DFT results

(001)-oriented polar orthorhombic Hf0.5Zr0.5O2 (space group Pca2_1) between short-circuited titanium-terminated TiN(111) electrodes, 8 cation layers, ordered alloy, rock-salt TiN strained to match the film, abrupt interfaces, single domain, polarization referenced to cubic fluorite by LDA on r2SCAN+rVV10 geometries (remark: the same calculation in r2SCAN+rVV10 missed its lab check; includes any change in the interface's bonding) -> change in electron barrier height on polarisation reversal (pointing away from the electrode minus towards it) 0.46 eV
polar Pca2_1 Hf0.5Zr0.5O2(001) slab between two TaN(110) electrodes held at the same potential, 8 cation layers, ordered alloy, rock-salt TaN strained to match the film, abrupt interfaces, single domain, polarization referenced to cubic fluorite by TASK on r2SCAN+rVV10 geometries (remark: the same calculation in r2SCAN+rVV10 missed its lab check; includes any change in the interface's bonding) -> change in electron barrier height on polarisation reversal (pointing away from the electrode minus towards it) 0.84 eV
polar Pca2_1 Hf0.5Zr0.5O2(001) slab between the (110) faces of two tungsten electrodes shorted together, 8 cation planes thick, ordered alloy, bcc W strained to fit the film, abrupt single-domain model, polarization counted from cubic fluorite, with Mo in place of all the outermost cations and 1 O added for each outermost cation at its top interface, at the top electrode by LDA on r2SCAN+rVV10 geometries (remark: the same calculation in r2SCAN+rVV10 missed its lab check; sensitive to spin; includes any change in the interface's bonding) -> change in electron barrier height on polarisation reversal (pointing away from the electrode minus towards it) 0.02 eV
short-circuited Ir(111)/Hf0.5Zr0.5O2(111)/Ir(111) capacitor with the film in the ferroelectric Pca2_1 phase, 6 cation planes thick, ordered alloy, fcc Ir strained to fit the film, abrupt single-domain model, polarization counted from cubic fluorite, with 1/2 O added for each outermost cation at its top interface, at the top electrode by TASK on r2SCAN+rVV10 geometries (remark: the same calculation in r2SCAN+rVV10 missed its lab check; includes any change in the interface's bonding) -> change in electron barrier height on polarisation reversal (pointing away from the electrode minus towards it) 0.32 eV
polar Pca2_1 Hf0.5Zr0.5O2(001) slab between the (110) faces of two molybdenum electrodes shorted together, 8 cation planes thick, ordered alloy, bcc Mo strained to fit the film, abrupt single-domain model, polarization counted from cubic fluorite, with 1/2 O removed for each outermost cation at its top interface, at the bottom electrode by PBEsol with a finer k-mesh on r2SCAN+rVV10 geometries (remark: the same calculation in r2SCAN+rVV10 missed its lab check; includes any change in the interface's bonding) -> change in electron barrier height on polarisation reversal (pointing away from the electrode minus towards it) 0.00 eV